First-principles data

Lu substituting for W in D019 WIr3 (P63/mmc) (1 in 6) was studied in PBEsol, where its electronic DOS in a window of about ±0.4 eV centered on the Fermi energy equals 0.465 states/eV per atom.
Within r2SCAN+D3(BJ)+SOC, the (101) surface of LaCu2Zn4 (I4/mmm) (8.0 Å film) is found to have a WF of 4.48 eV.